| Formula | Case | Method | Remark | Desorption energy of the etching product [eV] |
|---|---|---|---|---|
| AlF3 (amorphous) | reaction Al(PMe3)2* + 3 F* → Al vacancy + AlF3(PMe3)2(g) at a top Al atom (originally bonded to 5 F), 1.39 nm² supercell | RPBE//r²SCAN+rVV10 | not checked against measurements; a state may be metastable; one site of one small amorphous model | 1.35 |